DFT results

We ran r2SCAN+rVV10 on LaBi$_3$S$_6$ in #11 and found that its mean Bader basin volume (La) is 20.6 Å³, its mean Bader basin volume (Bi) is 22.6 Å³ and its mean Bader basin volume (S) is 28.5 Å³. When La4PdPtI2 in P2/m is calculated with r2SCAN+rVV10, the mean Bader basin volume (La) is 25.3 Å³, the mean Bader basin volume (Pd) is 34.3 Å³, the mean Bader basin volume (Pt) is 36.3 Å³ and the mean Bader basin volume (I) is 44.7 Å³. When Ce$_2$Ni$_7$P$_4$ in #31 is calculated with r²SCAN, the mean Bader basin volume (Ce) is 17.9 Å³, the mean Bader basin volume (Ni) is 11.4 Å³ and the mean Bader basin volume (P) is 15.3 Å³. We ran r²SCAN on VFePd$_2$ in #123 and found that its mean Bader basin volume (V) is 10.4 Å³, its mean Bader basin volume (Fe) is 12.0 Å³ and its mean Bader basin volume (Pd) is 16.9 Å³. We ran r²SCAN on CaYAuSe$_3$ in #63 and found that its mean Bader basin volume (Ca) is 14.5 Å³, its mean Bader basin volume (Y) is 15.0 Å³, its mean Bader basin volume (Au) is 23.5 Å³ and its mean Bader basin volume (Se) is 30.9 Å³. When CaCuMg$_{14}$O$_{16}$ in #47 is calculated with r2SCAN+U, the mean Bader basin volume (Ca) is 9.7 Å³, the mean Bader basin volume (Cu) is 8.7 Å³, the mean Bader basin volume (Mg) is 4.6 Å³ and the mean Bader basin volume (O) is 14.1 Å³. We ran r²SCAN on Au$_5$Ga$_2$Sn$_2$ in #12 and found that its mean Bader basin volume (Au) is 24.6 Å³, its mean Bader basin volume (Ga) is 14.7 Å³ and its mean Bader basin volume (Sn) is 21.2 Å³. We ran r²SCAN on YMg5Rh6 in Cmmm and found that its mean Bader basin volume (Y) is 13.1 Å³, its mean Bader basin volume (Mg) is 5.3 Å³ and its mean Bader basin volume (Rh) is 24.6 Å³. We ran r²SCAN on SrCu$_2$Ge$_2$ in #139 and found that its mean Bader basin volume (Sr) is 17.9 Å³, its mean Bader basin volume (Cu) is 15.5 Å³ and its mean Bader basin volume (Ge) is 21.6 Å³. We ran r2SCAN+U on K3Ca2MoO6 in C2/m and found that its mean Bader basin volume (K) is 17.9 Å³, its mean Bader basin volume (Ca) is 11.8 Å³, its mean Bader basin volume (Mo) is 9.8 Å³ and its mean Bader basin volume (O) is 15.1 Å³. When BaMg$_2$In$_2$ in #139 is calculated with r²SCAN, the mean Bader basin volume (Ba) is 30.7 Å³, the mean Bader basin volume (Mg) is 10.7 Å³ and the mean Bader basin volume (In) is 48.7 Å³. We ran r2SCAN+U on Sr$_2$NiPdO$_5$ in #36 and found that its mean Bader basin volume (Sr) is 15.8 Å³, its mean Bader basin volume (Ni) is 10.8 Å³, its mean Bader basin volume (Pd) is 11.8 Å³ and its mean Bader basin volume (O) is 13.1 Å³.